Computed values

Crystal & Space group & Case & Theory & Remark & Surface formation energy [J m-2] & experimental value \\
\hline
ordered PbS$_{0.5}$Se$_{0.5}$ (100) & P4/nmm, no. 129 & 6.4 Å thick & GGA-PBEsol & - & 0.51 & - \\
gamma-TiCu (001) & - & 5.8 Å thick & rev-vdW-DF2 & doubtful: it includes the strain energy of another functional's geometry & 2.95 & - \\
Pt (110) & - & 12.5 Å thick & GGA-PBE & doubtful: it includes the strain energy of another functional's geometry & 1.86 & Pt (Fm-3m): mean surface energy 2.28 J/m² (solid at melting point) \\
ordered PtGe$_{0.5}$Si$_{0.5}$ (100) & Pmn2$_{1}$, no. 31 & 5.4 Å thick & GGA-PBEsol & - & 1.52 & - \\
InAl$_{2}$As$_{3}$ (11$\bar{2}$0) & P3m1, no. 156 & 8.3 Å thick & GGA-PBE & - & 0.56 & - \\
beta-Sn$_{3}$N$_{4}$ (0001) & P6$_{3}$/m, no. 176 & 3.4 Å thick & GGA-PBEsol & - & 0.90 & - \\
alpha-MoSi2 & I4/mmm & (001) surface, 11.7 Å film & PET-MAD-S 1.6 (machine-learned potential) & - & 2.09 & - \\
sinoite (Si$_{2}$N$_{2}$O) & - & (010) slab, 5.5 Å thick & GGA-PBE & - & 1.97 & - \\
gamma-TaNO (100) & - & 18.7 Å thick & GGA-PBEsol & - & 1.07 & - \\
D03 Fe$_{3}$Ga (110) & Fm$\bar{3}$m, no. 225 & 6.0 Å thick & r²SCAN & doubtful: it includes the strain energy of another functional's geometry & 1.85 & - \\
ordered Ga$_{0.6}$Al$_{0.4}$Sb (100) & Imm2, no. 44 & 6.5 Å thick & PET-OMAD-S (machine-learned potential) & - & 0.56 & - \\
TiGeSi (010) & Imm2, no. 44 & 3.5 Å thick & GGA-PBE & - & 1.22 & - \\
GeO$_{2}$ (001) & I4$_{1}$/amd, no. 141 & 11.4 Å thick & PBE+D3 & - & 1.96 & - \\
AuCuSn$_{2}$ (10$\bar{1}$0) & P$\bar{3}$m1, no. 164 & 11.0 Å thick & RPBE & - & 0.63 & - \\
AlB$_{3}$P$_{2}$As$_{2}$ (11$\bar{2}$0) & R3m, no. 160 & 6.8 Å thick & PBE+D3(BJ) & doubtful: it includes the strain energy of another functional's geometry & 1.40 & - \\
ordered BaGe$_{0.5}$Si$_{0.5}$ (010) & Amm2, no. 38 & 7.5 Å thick & MACE-MPA-0 (machine-learned potential) & - & 0.67 & - \\
TiW$_{2}$ (11$\bar{2}$0) & P$\bar{3}$m1, no. 164 & 6.7 Å thick & MACE-MPA-0 (machine-learned potential) & - & 2.77 & - \\
Pd2Pt4Ge3 & Amm2 & (010) surface, 5.8 Å film & GGA-PBE & - & 1.31 & - \\
ordered GeS$_{0.5}$Te$_{0.5}$ (010) & Cm, no. 8 & 6.0 Å thick & optB88-vdW & doubtful: it includes the strain energy of another functional's geometry & 0.48 & - \\
CoCuAl & F-43m & (110) surface, 7.7 Å film & LDA & doubtful: it includes the strain energy of another functional's geometry & 1.11 & - \\
MoGe$_{2}$ (001) & Pnma, no. 62 & 12.8 Å thick & PW91 & doubtful: it includes the strain energy of another functional's geometry & 2.20 & - \\
CSi2N4 & P21/m & (010) surface, 5.5 Å film & non-SCC DFTB (tight binding) & - & 0.44 & - \\
MoGeSi (010) & P2$_{1}$/m, no. 11 & 6.8 Å thick & PET-OMAD-S (machine-learned potential) & - & 2.23 & - \\
CoAgCu3 & Imm2 & (010) surface, 7.3 Å film & PET-OMat-S (machine-learned potential) & - & 1.51 & - \\